Calculated properties

formula; space group; system; functional; remark; result
MgAl; No. 123; -; DFT-LDA; -; "DOS near E_F (about ±0.2 eV) 0.401 states/eV per atom; mean carrier speed at the Fermi energy 11.87 10⁵ m/s"
BaSrPtGa; R3m; at 2 GPa; DFT (PBEsol); -; "DOS near E_F (about ±0.2 eV) 0.929 states/eV per atom; mean carrier speed at the Fermi energy 3.010 10⁵ m/s"
MgLaZn; No. 189; -; PBEsol+SOC; -; DOS near E_F (about ±0.2 eV) 0.915 states/eV per atom
CaZrTiPt2; No. 119; -; rVV10; -; DOS near E_F (about ±0.2 eV) 0.604 states/eV per atom
ZrCoNiZn; No. 216; uniaxial [111] strain of +1%, laterally clamped; r2SCAN meta-GGA; -; "DOS near E_F (about ±0.2 eV) 0.822 states/eV per atom; mean carrier speed at the Fermi energy 3.073 10⁵ m/s; E(ε) − E(0) 1.132 meV per atom; uniaxial stress (+ tensile, − compressive) 2.581 GPa"
PdInSn; F-43m; -; r2SCAN+D3(BJ)-ATM; -; "DOS near E_F (about ±0.2 eV) 0.323 states/eV per atom; mean carrier speed at the Fermi energy 10.94 10⁵ m/s"
RuPtO4; Cmmm; -; MS1; -; DOS near E_F (about ±0.2 eV) 0.552 states/eV per atom
ordered Al0.5In0.25Ga0.25; No. 123; -; DFT (PBEsol); doubtful; "DOS near E_F (about ±0.2 eV) 0.408 states/eV per atom; mean carrier speed at the Fermi energy 11.77 10⁵ m/s"
LaCuAl2Ga; No. 107; -3% isotropic strain within the (001) plane; r2SCAN+SOC; -; "DOS near E_F (about ±0.2 eV) 0.254 states/eV per atom; E(ε) − E(0) 14.43 meV per atom; ⟨σ_∥⟩ (tension positive) -4.103 GPa"
ordered IrNiGe0.5Si0.5; No. 99; -; r2SCAN meta-GGA; -; "DOS near E_F (about ±0.2 eV) 0.841 states/eV per atom; free-carrier plasma energy averaged over all directions 3.467 eV; ħω_p,ab 3.296 eV; intraband plasma frequency ω_p (E ∥ c) 3.785 eV; bulk resistivity × MFP, directional mean 11.53 10⁻¹⁶ Ω m²; resistivity–mean free path product in the basal plane 12.48 10⁻¹⁶ Ω m²"
WHfNbO6; P312; -; DFT-LDA; -; DOS near E_F (about ±0.2 eV) 0.772 states/eV per atom
Ge3Si2C; No. 156; +1% biaxial (10-10) strain at constant perpendicular cell length; DFT-LDA; -; "DOS near E_F (about ±0.2 eV) 0.097 states/eV per atom; E(ε) − E(0) 2.452 meV per atom; ⟨σ_∥⟩ (tension positive) 2.373 GPa"
Ru4NiAl5; P4/mmm; -; r2SCAN+rVV10; -; DOS near E_F (about ±0.2 eV) 0.606 states/eV per atom
MnSi2; No. 180; -; DFT (PBEsol); -; "DOS near E_F (about ±0.2 eV) 0.388 states/eV per atom; spin polarization near E_F 76.51 %; G_Hill 107.2 GPa; E_VRH 274.3 GPa; c11 387.5 GPa; c12 87.79 GPa"
Ca2PdCuN2; No. 47; -; HSE06 hybrid DFT; -; DOS near E_F (about ±0.2 eV) 0.188 states/eV per atom
ordered ScTe0.5S0.5; No. 160; -; BEEF-vdW; doubtful: the average over energy may be far from the value at the Fermi level itself, and can even change the other way; DOS near E_F (about ±0.2 eV) 0.261 states/eV per atom